DFT results

At the r2SCAN level, Pd3As2 (space group Ibam) shows a width of hyperbolic range of 0.00 eV and a mean interband ε2 from 800 to 2500 nm of 43.
At the r2SCAN level, ZrAu2Zn6 (space group C2/m) shows a width of hyperbolic range of 0.00 eV and a mean interband ε2 from 800 to 2500 nm of 40.
At the r2SCAN level, ScMgNi2 (space group P4/mmm) shows a width of hyperbolic range of 0.00 eV and a mean interband ε2 from 800 to 2500 nm of 21.
According to r2SCAN, Mg9In2Al (space group P4/mmm) has a width of hyperbolic range of 0.00 eV and a mean interband ε2 from 800 to 2500 nm of 46.